Computed values

r2SCAN on r2SCAN+rVV10 geometries run on clean m-ZrO₂(-111), surface O atom (bonded to 2 Zr, and to Ta of the adsorbate; 0.1 Å above the adsorbate-free surface's top heavy atom) beside intact adsorbed Ta(NMe2)5, 0.75 nm⁻² coverage (remark: partly dissociated, with a bond stretched by over 18%) finished: net Bader charge of the oxygen atom in the ground state = -1.28 e, net Bader charge of the core-ionized oxygen atom, core-hole charge included = -0.80 e
r2SCAN run on monoclinic HfO2 (P21/c), Sn on Hf's site next to interstitial Li, charge +1 finished: Bader effective charge of an individual O atom at a distance of 3.1 Å from the defect center = -1.34 e, Hf Bader charge averaged over 2 atoms located 3.4 Å from the center of the defect = 2.64 e, Bader effective charge of an individual O atom at a distance of 3.6 Å from the defect center = -1.36 e, Bader effective charge of an individual Hf atom at a distance of 3.6 Å from the defect center = 2.66 e, Bader effective charge of an individual Hf atom at a distance of 3.7 Å from the defect center = 2.63 e